compound & case & method & remark & result \\
\hline
3C-SiC (F-43m) with Se on 3.12% of the C sites (1.5×10²¹ cm⁻³) & periodic array of neutral dopants, at the undoped r2SCAN lattice, no spin-orbit coupling & LAK on r²SCAN geometries & not checked against measurements & spectral weight kept by the unfolded band (at the Fermi surface) 55 %; share of the band on Se (at the Fermi surface) 4.2 %; share of the band on the replaced atom before doping (at the Fermi surface) 0.9 % \\
2H-WSe2 (P63/mmc) with P on 1% of the Se sites (3.2×10²⁰ cm⁻³) & bulk layered crystal, periodic array of neutral dopants, at the undoped r2SCAN+rVV10 lattice, no spin-orbit coupling & LAK on r²SCAN+rVV10 geometries & not checked against measurements & spectral weight kept by the unfolded band (at the Fermi surface) 69 %; share of the band on P (at the Fermi surface) 6.3 %; share of the band on the replaced atom before doping (at the Fermi surface) 0.3 % \\
Cd-doped AlAs (F-43m, 6.25% of Al sites substituted, 1.4×10²¹ cm⁻³) & neutral dopants in a periodic supercell, undoped r2SCAN lattice parameters, without SOC & r2SCAN & not checked against measurements & spectral weight kept by the unfolded band (at the Fermi surface) 62 %; share of the band on Cd (at the Fermi surface) 7.9 %; share of the band on the replaced atom before doping (at the Fermi surface) 1.1 % \\
InP (F-43m) with Mn on 3.12% of the In sites (6.1×10²⁰ cm⁻³) & periodic array of neutral dopants, at the undoped r2SCAN+rVV10 lattice, site symmetry -43m, no spin-orbit coupling & LAK on r²SCAN geometries & not checked against measurements & spectral weight kept by the unfolded band (at the Fermi surface) 76 %; share of the band on Mn (at the Fermi surface) 11 %; share of the band on the replaced atom before doping (at the Fermi surface) 0.8 % \\
As-doped diamond (Fd-3m) with [As] = 1.4×10²¹ cm⁻³ (0.781 at.% on C sites) & neutral dopants in a periodic supercell, undoped r2SCAN lattice parameters, without SOC & HSE06 on r²SCAN geometries & not checked against measurements & spectral weight kept by the unfolded band (at the Fermi surface) 56 %; share of the band on As (at the Fermi surface) 10 %; share of the band on the replaced atom before doping (at the Fermi surface) 0.8 % \\
SiGe (space group F-43m) doped with 3.7×10²⁰ cm⁻³ Zn occupying 1.56% of the Ge sublattice & ordered alloy, neutral dopants in a periodic supercell, undoped r2SCAN lattice parameters, without SOC & TASK on r²SCAN geometries & not checked against measurements & spectral weight kept by the unfolded band (at the Fermi surface) 53 %; share of the band on Zn (at the Fermi surface) 9.1 %; share of the band on the replaced atom before doping (at the Fermi surface) 1.0 % \\